Task: estimate the PBEsol ΔSCF on r²SCAN+rVV10 geometries result for a Br atom (bonded to Ti, and to Al of the surface; Br-Ti 2.63 Å, Br-surface Al 2.41 Å) of intact adsorbed TiBr4 on clean (0001) face of Al$_2$O$_3$ in the alpha phase (coverage 0.73 × 10¹⁴ cm⁻²) (remark: not checked against measurements; partly dissociated, with a bond stretched by over 18%).
Answer: Br 3d5/2 core-level shift (CLS) from the line of Br bound to Ti in gas-phase TiBr$_4$ -1.13 eV

Q: What does RPBE ΔSCF on r²SCAN+rVV10 geometries give for a Br atom (in Br3Si; bonded to Si) of reacted SiBr4 (split into Br3Si (on Ti) and Br (on Ti)) on bare TiN (100) substrate (coverage 0.86 × 10¹⁴ cm⁻²) (remark: not checked against measurements; other products may be lower; a charge-transfer final state, so the main line may lie higher)?
A: The ΔBE(Br 3d5/2) vs. Br bonded to Si in SiBr$_4$(g) (adsorbate-free surface work function Φ added) is -4.04 eV.

Task: estimate the PBEsol ΔSCF on r²SCAN+rVV10 geometries result for a Br atom (bonded to Zn of the surface; accepting 2 H bonds from S) of reacted HBr (split into Br (on Zn) and H (on S)) on zb-ZnS(110) with one H$_2$S per outermost Zn, 1/3 dissociated into SH + H (coverage 0.82 × 10¹⁴ cm⁻²) (remark: not checked against measurements; the surface is metastable, as it has a lower form; other products may be lower).
Answer: Br 3d5/2 core-level shift (CLS) from the line of Br bound to H in gas-phase HBr -4.02 eV

Q: What does RPBE ΔSCF on r²SCAN+rVV10 geometries give for a Br atom (bonded to Si, and to Ru of the surface; one of 3 alike) of intact adsorbed SiBr4 on Ru(0001), with a quarter layer of O in hcp hollows (2×2) (coverage 0.99 per nm²) (remark: not checked against measurements; at best metastable, as a reacted form is lower)?
A: The ΔBE(Br 3d5/2) vs. Br bonded to Si in SiBr$_4$(g) (adsorbate-free surface work function Φ added) is -2.10 eV.